Crystal	Symmetry	Case	Functional	Remark	Result
BaMgPF	P4/nmm, tetragonal	-	DFT-HSE06	-	cell volume per atom 22.2 Å³ per atom
Ca$_{2}$ScOsO$_{6}$(010) surface	P2$_{1}$/c, monoclinic	11.2 Å thick layer	DFT-r2SCAN	not the ground state	ionisation energy 4.93 eV
Sr$_{6}$SiSn$_{2}$	P$\bar{6}$2m, hexagonal	-	r²SCAN+D3(BJ)+SOC	doubtful: it includes the strain energy of another functional's geometry	formation enthalpy -0.64 eV atom⁻¹
UCu$_{2}$Si$_{2}$(100) surface	I4/mmm, tetragonal	5.8 Å thick layer	DFT-r2SCAN	-	net spin moment 0.64 Bohr magnetons per atom
Ba$_{3}$La$_{4}$O$_{9}$	R3, rhombohedral	S$_{\mathrm{O}}$ defect (site 3 of 3), substitution level 1/18	DFT-HSE06	-	calculated largest energy gap near the Fermi level 4.194 eV; calculated energy separation between the highest filled and lowest empty states 4.194 eV
Ti$_{2}$NbSn(001) surface	Cmcm, orthorhombic	7.1 Å thick layer	DFT-r2SCAN	-	E$_{surf}$ 1.88 J/m^2
Na$_{5}$H$_{4}$F	R$\bar{3}$m, rhombohedral	-	DFT-PBEsol	-	calculated largest energy gap near the Fermi level 3.436 eV; calculated energy separation between the highest filled and lowest empty states 3.436 eV
LaB2C	R-3m	-	DFT-r2SCAN	-	formation enthalpy -0.56 eV atom⁻¹
InSbSe	Cm	sheet, 1 layer	r²SCAN+rVV10	doubtful: it includes the strain energy of another functional's geometry	formation enthalpy -0.33 eV atom⁻¹
Nb2WMo	P4/mmm	(110) surface, 6.8 Å film	BEEF-vdW	doubtful: it includes the strain energy of another functional's geometry	E$_{surf}$ 2.87 J/m^2
MgMo$_{4}$Ir$_{5}$	P4/mmm, tetragonal	neutral V$_{\mathrm{Mg}}$ defect, 40-site supercell	r²SCAN+SOC	-	mean density of states in a window of roughly ±0.4 eV centred on E$_{F}$ 0.684 states/eV per atom
Pt3SSe3Te2	Cm	(010) surface, 7.8 Å film	DFT-PBEsol	-	avg. NN distance r$_{NN}$ 2.430 Å; film thickness measured between the outermost atomic centers 6.439 Å; shortest interatomic distance 2.253 Å
SrZn$_{2}$InGa(100) surface	Imm2, orthorhombic	8.7 Å thick layer	DFT-r2SCAN	-	work function 3.67 eV
half-Heusler TiPtGe	F-43m	Na substituting for Ge, 1 in 8	DFT-HSE06	doubtful: the moment doesn't fit the electron count, so bands are partly filled on this k-mesh	calculated largest energy gap near the Fermi level 0.451 eV; calculated energy separation between the highest filled and lowest empty states 0.000 eV; total spin moment m$_{s}$ of the cell 1.25 μB; maximum local spin moment 0.417 μB
Mn$_{5}$ZnGa$_{4}$	P4/mmm, tetragonal	-	DFT-HSE06	doubtful: it includes the strain energy of another functional's geometry	formation enthalpy -0.01 eV atom⁻¹
Ba$_{3}$Fe$_{2}$SnO$_{9}$	P4/mmm, tetragonal	Cr$_{\mathrm{Fe}}$ defect, substitution level 1/4	DFT-HSE06	-	ΔE$_{sub}$ -1.81 eV
CeIrGe$_{3}$(100) surface	I4mm, tetragonal	8.7 Å thick layer	DFT-PBEsol	-	net spin moment 0.10 Bohr magnetons per atom
Co$_{3}$NiSi$_{8}$	P4/mmm, tetragonal	Bi$_{\mathrm{Si}}$ defect (next to 2 Co and 2 Ni), substitution level 1/32	DFT-r2SCAN	-	mean density of states in a window of roughly ±0.4 eV centred on E$_{F}$ 0.253 states/eV per atom
AlBiS2	P2/c	(110) surface, 9.6 Å film	DFT-PBEsol	-	conduction band minimum below the vacuum level 4.87 eV
2H-NbSe$_{2}$	-	Hf$_{\mathrm{Nb}}$ defect, substitution level 1/8	MACE-MPA-0 (machine-learned potential)	doubtful: it includes the strain energy of another functional's geometry	ΔE$_{sub}$ -0.87 eV
InAl$_{2}$NP$_{2}$	Imm2, orthorhombic	-	DFT-PBEsol	-	hole effective mass (harmonic mean over directions) 0.512 m0; G$_{VRH}$ 48.90 GPa; E$_{VRH}$ 126.1 GPa; Poisson's ratio (Hill) 0.290; empirical-model Hv 7.383 GPa
Cs2PbCl2At2	I4/mmm	(100) surface, 14.1 Å film	DFT-r2SCAN	-	ionisation energy 5.24 eV
InAl$_{3}$P$_{2}$As$_{2}$	P1, triclinic	-	DFT-PBEsol	-	unit-cell parameter a 4.008 Å; b-axis length 6.931 Å; length of lattice vector c 6.949 Å
TiSiC2	P-4m2	-	rev-vdW-DF2	-	calculated largest energy gap near the Fermi level 0.417 eV; calculated energy separation between the highest filled and lowest empty states 0.417 eV